Crystal & Space group & Case & Functional & Remark & Result \\
\hline
amorphous InGaZnO₄ with a low mass density of 4.75 g cm⁻³ & - & Zn atom (bonded to 4 O; 3.17 Å from the defect) at an O vacancy holding two H (charge 0; as two H on metals; the missing O was bonded to 1 In and 3 Zn; nearest metals Zn at 1.8 Å, In at 1.9 Å, Zn at 2.0 Å, Zn at 3.2 Å and Zn at 3.2 Å) & r2SCAN & such values missed their lab check; a learned potential made the glass; includes a lasting rearrangement of the glass & ⁶⁷Zn quadrupole coupling constant (C_Q) -7.6 MHz; EFG asymmetry parameter η 0.80 \\
gaseous MgCpCl & - & name: chloro(cyclopentadienyl)magnesium & ωB97M-V//ωB97X-D3(BJ) & not checked against measurements & VIE 9.28 eV; first adiabatic ionization energy 8.81 eV; adiabatic EA 0.20 eV; vertical photodetachment energy of the anion 1.02 eV \\
iridium interstitial in amorphous La₂O₃ & - & mean of per-cell minimum-energy sites & DD-PBE0 on r²SCAN geometries & not checked against measurements; a learned potential made the glass & (3+/2+) triple donor level above the valence band 2.25 eV; (2+/+) double donor level above the valence band 2.83 eV \\
monoclinic Ga₂O₃ & - & (Zn_{Ga}–Zr_{Ga}) defect complex, charge +1, spin 1/2, on the Ga site with 4 O at a mean 1.84 Å and the Ga site with 6 O at a mean 2.00 Å, about C1 symmetry, nucleus: Zr with 6 O at 1.97 to 2.21 Å, part of the defect, 4.67 Å from the atom with the most spin & HSE06 & - & ⁹¹Zr quadrupole coupling constant C_Q -43.1 MHz; EFG asymmetry parameter η 0.71; net unpaired spin inside the atomic Voronoi polyhedron 0.000 electrons \\
clean Cu(111) & - & Si atom (bonded to 3 O and C) of intact adsorbed SiMe(OMe)3, adsorbed at an areal density of 1.14/nm² & RPBE ΔSCF on r²SCAN+rVV10 geometries & its lab check passed, but had no case like this; the hole is probably overscreened in this small cell & E_B(Si 2p3/2) (E_F = 0, calibrated to one experimental line) 102.64 eV \\
reaction Ni(cyclo[CCHCHCHCH])(NO)* → Ni(NO)* + cyclo[CCHCHCHCH]* on Ni/Si-terminated NiSi(010) (axes b < a < c) & - & - & rev-vdW-DF2 & this method puts whole depositions too far uphill; an adsorbate's ring lies on the surface, and has nearly left its metal & ΔE of reaction with adsorbates at infinite separation -0.06 eV \\
N1 Ta2 & P3̄m1, trigonal & isolated [21̄1̄0] wire in vacuum, 0.81 nm in diameter,, modeled as a periodic Ta₈N₄ cell of 12 atoms & RPBE on rescaled r²SCAN geometries & this method missed its lab check on elements' work functions & work function Φ 4.07 eV \\
the reactant complex of the gas-phase protolysis In(NH2)F2 + NH3 → In(NH2)2F + HF & - & singlet & ωB97M-V//ωB97X-D3(BJ) & not checked against measurements & H_rel (298 K, separated reactants as zero) -113.9 kJ/mol \\
F-terminated m-HfO₂(1̄11) (18.3 F nm⁻²) & - & C atom (bonded to 3 H and C; C-C 1.50 Å) of intact adsorbed Si(OEt)4, adsorbed at an areal density of 0.76/nm² & PBEsol ΔSCF on r²SCAN+rVV10 geometries & its lab check passed, but had no case like this; the surface is metastable, as it has a lower form; a bond of the surface opens & E_B(C 1s) (adsorbate-free surface E_vac = 0, calibrated to one experimental line) 291.04 eV \\
gaseous Ti(NEt2) & - & name: (diethylamido)titanium & G0W0@ωB97X-D3(BJ)//ωB97X-D3(BJ) & not checked against measurements; a ground state's spin is unsure & E_B of occupied level 13 (numbered from the HOMO, degenerate levels grouped) 15.8 eV; E_B of occupied level 14 (numbered from the HOMO, degenerate levels grouped) 18.9 eV; E_B of occupied level 15 (numbered from the HOMO, degenerate levels grouped) 20.0 eV; E_B of occupied level 16 (numbered from the HOMO, degenerate levels grouped) 22.7 eV; E_B of occupied level 17 (numbered from the HOMO, degenerate levels grouped) 24.3 eV; E_B of occupied level 18 (numbered from the HOMO, degenerate levels grouped) 26.8 eV \\
interstitial H near the SiO₂ interfaces with the +c and −c polar faces of 4H-SiC (interface model 3) & - & Si-face (0001) 4H-SiC/a-SiO₂ interface 1, 1.2 Å on the SiO₂ side, bonded to 1 C in the +1 state and to 1 Si in the -1 state & r2SCAN & one site in one model; shallow levels aren't counted & favored charge state with the Fermi energy at the 4H-SiC VBM 1 e; thermodynamically stable charge state with the Fermi level at the 4H-SiC CBM -1 e \\
p(2×2)-reconstructed Ge(100) slab (initially adsorbate-free, tilted dimers) with HCl added at an areal density of 0.8 nm⁻² & - & recoil ejection of GeCl from the surface, center-of-mass impulse on GeCl along the outward normal, with its Ge atom 2.04 Å below the highest atom and 3 Ge-Ge bonds to the substrate, cell area 1.28 nm², T = 0 K & r2SCAN & - & mean Ge-Ge anchoring bond length, pre-kick 2.48 Å; d(Ge-Cl) within the group, prior to the kick 2.20 Å; summed Bader atomic charges of the moiety before the momentum kick -0.10 e \\
a-In–Ga–Zn–O with cation ratio In:Ga:Zn = 2:1:3 & - & O atom (neighbours Zn at 1.90 Å (which has 4 O), Zn at 1.92 Å (4 O), Zn at 1.99 Å (4 O), In at 2.19 Å (5 O)), defect-free quenched configuration #7 & r²SCAN ΔSCF & not checked against measurements; a learned potential made the glass & ΔE_B(O 1s) with respect to the pristine-film O average 0.23 eV \\
2H-WSe2 (P63/mmc) with Br on 2.08% of the Se sites (6.7×10²⁰ cm⁻³) & - & bulk layered crystal, periodic array of neutral dopants, at the undoped r2SCAN+rVV10 lattice, no spin-orbit coupling & TASK on r²SCAN+rVV10 geometries & not checked against measurements & bromine character of the conduction band edge 1.7 %; CBM exchange splitting ΔE_ex (minority − majority) 0.022 eV \\
amorphous In-Ga-Zn oxide (In:Ga:Zn = 1:1:4) & - & Zn atom (bonded to 3 O; to 4 O without the defect; 1.74 Å from the defect) at an O vacancy (charge 0; the missing O was bonded to 1 In, 1 Ga and 2 Zn; nearest metals Ga at 1.6 Å, Zn at 1.7 Å, In at 2.1 Å, Zn at 2.6 Å and Ga at 3.3 Å) & r2SCAN & not checked against measurements; a learned potential made the glass; with the core hole its sign may differ & Zn 1s binding energy shift in the initial-state approximation, relative to the Zn mean in the pristine film 0.69 eV; initial-state chemical shift of the Zn 1s XPS binding energy from the same atom's defect-free value 0.65 eV \\
substrate-free HfO₂ film 6 cation layers thick, cut parallel to the (101) plane of the tetragonal P42/nmc crystal & - & indexed on a 3.6 × 3.6 × 5.2 Å cell, with 2 H2O taken up on each face, doped with 2 Y for Hf and 1 O vacancy per 45 Å² cell, dopants in the outermost cation layer at the face with the lower vacuum level before doping & PBEsol on r²SCAN+rVV10 geometries & not checked against measurements; includes the doped film's leaving its phase; sensitive to the arrangement of H & dopant-induced change in the vacuum energy difference across the slab (surface with higher E_vac before doping minus the opposite surface) 2.90 eV \\
bare Si(100) p(2x2) slab with tilted dimers & - & one impact of a neutral 25 eV Ar atom, angle of incidence 75° (normal = 0°), 0.90 Å from Si at the top and 1.96 Å from Si 0.7 Å below the top, 0 K, depth below the topmost host atom, negative for positions above it & r²SCAN molecular dynamics & one trajectory, not a mean & projectile d_NN (t = 152.1 fs) 3.85 Å \\
2H-WS₂ & P6₃/mmc, hexagonal & (V_{W}–Hᵢ) defect complex, 2H polytype, at the measured lattice, charge 0, Cs symmetry, local vibrational mode: the 2nd highest of 3, a bend or wag of H across its bond to S & HSE06 & - & harmonic wavenumber 714 cm^-1 \\
polar orthorhombic (Pca21) HfO2 with La on 3.12% of the cation sites and P on 3.12% of the cation sites & - & stress-free, one quasi-random Hf30LaPO64 cell & PBEsol & - & one third of the trace of the static dielectric tensor at fixed strain 23.5; static dielectric constant for E ∥ a (long axis), clamped cell 20.4; constant-strain static dielectric constant, b-axis component 25.7; ε_c at fixed strain (static, polar axis) 24.5 \\
CpZr(NMe2)3 precursor adsorbed on clean Ta(110) & - & molecularly adsorbed at 0.81 per nm² & rev-vdW-DF2 & the same calculation in r2SCAN+rVV10 missed its lab check; partly dissociated, with a bond stretched by over 18%; at best metastable, as a reacted form is lower in r2SCAN+rVV10 & E_ads (negative for stable adsorption) -3.88 eV \\
amorphous In-Zn mixed oxide with a molar In-to-Zn ratio of 2:1 & - & O atom (bonded to 3 In and 1 Zn; 2.84 Å from the defect) at interstitial H (charge +1; as a hydroxyl; nearest metals In at 2.6 Å, In at 2.7 Å, In at 2.7 Å, Zn at 2.8 Å and In at 2.9 Å) & r2SCAN & such values missed their lab check; a learned potential made the glass; includes a lasting rearrangement of the glass & ¹⁷O quadrupole coupling constant (C_Q) 2.53 MHz; EFG asymmetry parameter η 0.58 \\
single Zr atom on freestanding 1H-phase WS₂ monolayer with both S atoms removed from each of two neighbouring columns & - & - & rev-vdW-DF2 on r²SCAN+rVV10 geometries & the same calculation in r2SCAN+rVV10 missed its lab check & transition-state energy for penetration relative to the free atom -3.18 eV; energy relative to an adatom on the pristine sheet at the transition state for passing through -0.68 eV \\
short-circuited capacitor of tetragonal P4mm PbZr₀.₅Ti₀.₅O₃(001) with O-terminated RuO₂(101) electrodes & - & 11 cation planes thick, ending in (Zr,Ti)O2, ordered alloy, rutile RuO2 strained to fit the film, abrupt single-domain model & PBEsol on r²SCAN+rVV10 geometries & the same calculation in HSE06 missed its lab check; the electrode is strained by up to 5.5%; an electrode reconstructed; sensitive to spin & electron SBH at the interface on the tail side of the polarization vector 1.93 eV; conduction-band offset from the electrode Fermi level (P toward the interface) 0.89 eV; hole barrier Φ_h at the interface with negative bound polarization charge 0.49 eV; hole Schottky barrier height with polarization pointing toward the interface 1.53 eV \\
hydroxylated wurtzite ZnO(0001) (5.6 bridging OH/nm²) & - & In atom (in CH3In; bonded to C, and to 3 O of the surface) of the adsorbed product of the step O-H* + O-InMe2* → (O)2InMe* + CH4 (earlier: InMe3 binds at O-H and loses Me as CH4), adsorbed at an areal density of 0.92/nm² & HSE06 ΔSCF on r²SCAN+rVV10 geometries & not checked against measurements; the slab has an unscreened polarization field; the product may have lower forms & In 3d5/2 CLS w.r.t. In bound to 3 C in gaseous Me3In -2.82 eV \\